DFT results

Task: estimate the LAK on r²SCAN geometries result for a Ga atom (bonded to 4 O; 3.38 Å from the defect) at an O vacancy holding one H (charge -1; as H on metal; the missing O was bonded to 1 In, 2 Ga and 1 Zn; nearest metals Ga at 2.0 Å, Zn at 2.0 Å, Ga at 2.2 Å, In at 2.4 Å and Zn at 3.3 Å) in InGaZnO4 (amorphous) (remark: such values missed their lab check; a learned potential made the glass; it may ionize in a larger cell; metals trap two of the electrons, and in HSE06 such forms are almost never as stable as charge +1).
Answer: quadrupole coupling C_Q of ⁷¹Ga -16.8 MHz